| formula | system | functional | remark | result |
|---|---|---|---|---|
| chlorinated (-111)-oriented slab of monoclinic HfO2 with 9.2 × 10¹⁴ chlorine atoms per cm² | ligand transfer Cl* + HCOOH → HCOO* + HCl, which hands HCOO to a top Hf atom (originally bonded to 4 O and 3 Cl), simulation cell with a 1.31 nm² cross-section parallel to the surface | rev-vdW-DF2//r2SCAN+rVV10 | r2SCAN+rVV10 missed its lab check on barriers; a lower path may exist; includes the strain of a crowded layer | forward activation barrier starting from the adsorbed reactant 1.07 eV; transition-state energy relative to the separated reactants 0.68 eV |
| dehydrated amorphous SiO2 with 1.4 free OH groups per nm² and strained, exposed Si atoms | reaction Si2H6 → SiH2(SiH3)* + H* (opening one of the surface's Si-O bonds), cell footprint 1.45 nm² | rev-vdW-DF2//r2SCAN+rVV10 | r2SCAN+rVV10 missed its lab check on barriers; a lower, reacted state exists; one patch of a glass that a learned potential made; the slab has a lower form | ETS − EIS, with the adsorbed state as initial state (IS) 0.40 eV |